Within DFT (LDA), hexagonal Mo₃ZrN₄ (space group P6̄m2) is found to have a computed bandgap energy of 0.0 eV.
B3 ZnO was studied in HSE06@PBE, where its computed minimum vertical band gap equals 2.439 eV. In the lab, it shows a band gap of 3.27 eV (zinc blende).
Within SCAN, zinc-blende CdTe (space group F4̄3m) (+1% biaxial strain in the (001) plane) is found to have a direction-averaged hole mass m_h (harmonic mean) of 0.178 mₑ, an elastic strain energy of 1.184 meV atom⁻¹ and an average in-plane stress (tensile positive) of 0.384 GPa. As measured, unstrained CdTe (F-43m) has a hole mass of 0.72 m_e.
cubic Ti₃NbN₄ (space group Pm3̄m) was studied in DFT-PBEsol (remark: without LO-TO splitting), where its highest phonon wavenumber at q = 0 (without LO–TO splitting) equals 583 cm⁻¹.
cristobalite-type BAsO₄ (space group I4̄) (at 2.5 GPa) was studied in DFT-PBEsol, where its lattice parameter along the a axis equals 4.416 angstrom, its lattice constant c equals 6.786 angstrom, its calculated density equals 3.757 g cm⁻³, its ⟨d_NN⟩ equals 1.509 angstrom, its min. As–1NN distance equals 1.711 angstrom and its longest center-to-vertex distance in the As coordination polyhedron equals 1.711 angstrom. When BAsO4 (I-4) at ambient pressure is measured, the density is 3.64 g/cm³. When BAsO4 (tetragonal, I-4) at ambient pressure is measured, a = 4.467, c = 6.79 Å.
cubic KF (space group Fm3̄m) was studied in DFT-PBE, where its Hill shear modulus equals 16.78 GPa, its Young's modulus (Voigt–Reuss–Hill average) equals 42.32 GPa, its c11 equals 60.43 GPa, its c12 equals 14.04 GPa and its c44 equals 13.48 GPa. In the lab, it shows a shear modulus of 16 GPa, a Young's modulus of 41 GPa, a C11 of 65.6 GPa (NaCl type, single crystal, 298 K), a C12 of 14.6 GPa (NaCl type, single crystal, 298 K) and a C44 of 12.73 GPa (single crystal, 200 K).
Within DFT-PBEsol, cubic HfZn₃ (space group Fm3̄m) is found to have a calculated density of 10.06 g cm⁻³, a ⟨d_NN⟩ of 2.718 angstrom, a lattice parameter along the a axis of 6.277 angstrom and a mean distance d_avg of the 12 nearest atoms from the Zn site of 2.858 angstrom.
Within DFT-PBEsol, rhombohedral MgGeN₂ (space group R3̄m) is found to have a frequency of the lowest Γ-point optical mode (negative values denote imaginary frequencies) of 213.1 cm⁻¹, an average electronic part of the relative permittivity of 6.226, a κ_l,avg (300 K) of 18.56 W m⁻¹ K⁻¹, a κ_lat ⊥ c at 300 K of 20.26 W m⁻¹ K⁻¹, a κ_L,c(300 K) of 15.16 W m⁻¹ K⁻¹ and an orientation-averaged phonon thermal conductivity at 300 K for isotopically pure material of 19.52 W m⁻¹ K⁻¹.